Calculated properties

[r2SCAN] monoclinic ZrO2 (space group P2_1/c), native oxygen interstitial, spin magnetic moments of 1 and 0 μB in charge states -1 and -2, respectively (remark: one charge is never the lowest (negative U); the host also self-traps holes; such energies were too low in their lab check): vertical valence-band-to-defect transition energy, initial charge -1 = 3.02 eV